Simulation summary

Formula	Theory	Energy change from the start [eV]
Si: the Si(001) surface with 3 P and 3 H added, and 2 Si removed, structure cf1d51	PBEsol	0.03
InP: InP with 1 P, 1 Si, 1 Zn and 1 H added, and 2 In removed, structure b5159a	r²SCAN	-3.52
MoSe2: monolayer MoSe2 with 1 Mo, 1 Ti and 1 H added, structure c1be81	PBEsol	-2.18
HfO2: monoclinic HfO2 with 2 F and 1 N added, and 2 O removed, in charge state −1, structure 3e4e06	r²SCAN	-1.13
SiO2: α-quartz with 1 B added, and 1 O and 1 Si removed, in charge state −1, structure 44a79a	PBEsol	-3.23
CdTe: CdTe with 1 In and 1 P added, and 1 Cd and 2 Te removed, in charge state −2, structure 01c568	PBEsol	0.02
Al2O3: the α-Al2O3(0001) surface with 2 F and 2 H added, structure 4f9a94	r²SCAN	-0.46
SiC: 4H-SiC with 1 C, 2 N and 1 P added, and 3 Si removed, structure 068dc5	r²SCAN	-14.19
GaN: the GaN(10−10) surface with 1 O and 3 H added, structure 31aa20	PBEsol	-0.52
Cu: the Cu(100) surface with 1 Cu and 2 Si added, structure 2d43f1	PBEsol	-0.98
MoS2: monolayer MoS2 with 2 Ni and 1 Re added, and 1 Mo and 1 S removed, structure d2f6d5	PBEsol	0.09
In2O3: In2O3 with 1 Ga, 1 Sn and 1 H added, and 2 In and 1 O removed, in charge state +2, structure ae9657	PBEsol	-0.23